layered LiTiS2 (P-3m1) by optB88-vdW (remark: doubtful: it includes the strain energy of another functional's geometry) -> ΔHf -1.6 eV per atom
Ti7CoCu8 (Pmm2), +1.5% uniaxial strain along [001] by DFT-r2SCAN -> unit-cell edge length a 3.079 Å, length of lattice vector b 12.13 Å, lattice parameter c 5.908 Å, ρ_calc 6.792 g/cc, average nearest-neighbour interatomic distance 2.527 Å, shortest bond length from Co to its first coordination sphere 2.437 Å
Li8In (I4/mmm) by AM05 (remark: without LO-TO splitting) -> highest Γ-point phonon frequency 348 cm^-1
Cu2HgZrS2Te2 (C2), -2.25% [001] uniaxial strain by DFT-r2SCAN -> atomic volume 25 Å³/atom
Mn3Ag5 (P2/m) by DFT-PBEsol -> atomic volume 16 Å³/atom
BaPd2Sb2 (I4/mmm), +3.6% uniaxial strain along [100], other dimensions held by DFT-HSE06 -> DOS within ~0.2 eV of EF 0.364 states/eV per atom
MnAu3Al (P2_1/m) by HISS -> theoretical Eg 0.0 eV
NbRu2Fe (P4/mmm) by SevenNet-0 (machine-learned potential) -> polycrystalline shear modulus in the Voigt-Reuss-Hill approximation 29.64 GPa, VRH Young's modulus 84.56 GPa, C11 205.3 GPa, C12 194.7 GPa, C13 178.2 GPa, C33 211.7 GPa
Sr2ZrBiO6 (P2_1/c), +1.5% strain along [010], no Poisson relaxation by DFT-r2SCAN -> DOS within ~0.4 eV of EF 0.207 states/eV per atom, strain energy Es 2.070 meV atom⁻¹, σ (uniaxial, tension positive) 3.328 GPa
Pb3ZnSe3Te (Pmm2) by WC (remark: doubtful: the gap is so narrow that the bands may be inverted) -> average electron effective mass 0.43 m_e
TiIn2AlO6 (R3) by DFT-r2SCAN -> atomic volume 11 Å³/atom
Ag5Ge (Amm2), on the lattice of Ag5Si by DFT-r2SCAN -> theoretical Eg 0.0 eV
Pt2Al3 (P-3m1) by SevenNet-0 (machine-learned potential) -> atomic volume 16 Å³/atom
CdCu3S3Se (Pmm2) by DFT (LDA) -> DOS within ~0.2 eV of EF 0.727 states/eV per atom
Nb6AgPd3 (Amm2) by PET-OMat-S (machine-learned potential) -> incompressibility 161 GPa
UCdO4 (R-3m) by DFT-PBEsol (remark: doubtful) -> average electron effective mass 3.70 m_e